nickel dioxide (R-3m) by r2SCAN+U+rVV10 shifted to the HSE06 gap -> static refractive index n(0) 2.81, electronic contribution to the dielectric constant 7.91, n at 589 nm 3.15, double refraction at long wavelengths 0.673, birefringence (λ = 589 nm) 0.859, Abbe's number 6.1
Rb4Ce3ScSe8 (R-3m) by r2SCAN+rVV10 -> mean atoms-in-molecules (AIM) basin volume for Rb 28.7 Å³, mean atoms-in-molecules (AIM) basin volume for Ce 21.4 Å³, mean atoms-in-molecules (AIM) basin volume for Sc 11.6 Å³, mean atoms-in-molecules (AIM) basin volume for Se 39.2 Å³
Ca4MgAg3 (P4/mmm) by DFT (r2SCAN) -> ε_2 at 3 eV excluding the intraband (Drude) term 4.8, ε_2 at 5 eV excluding the intraband (Drude) term 2.8
Ba4CuAu3 (Pmm2) by DFT (r2SCAN) -> enthalpy of formation -0.58 eV per atom
K3YSc2Se6 (C2/m) by r2SCAN + SOC -> energy separation of the spin-split valence bands 0.00 meV, spin-splitting parameter α of the valence band 0.00 eV Å, conduction-band spin splitting Δ_c 0.00 meV, spin-splitting strength α in the conduction band 0.00 eV Å
VMnSi (P-62m) by DFT (r2SCAN) -> electric field gradient V_zz at V 1.59 ×10²¹ V/m², V-site field-gradient asymmetry parameter 0.76, absolute value of the nuclear quadrupole coupling constant of vanadium 2.00 MHz, highest NQR transition frequency for V 0.402 MHz, electric field gradient V_zz at Mn 1.16 ×10²¹ V/m², Mn-site field-gradient asymmetry parameter 0.75
C10H11BrN3O3Re (P-1) by r2SCAN+rVV10 -> calculated band gap 3.62 eV
Y2MgAl2 (Cmmm) by DFT (r2SCAN) -> reflectivity at 450 nm 46 %, reflectivity at 550 nm 55 %, reflectivity at 633 nm 63 %, reflectivity at 650 nm 63 %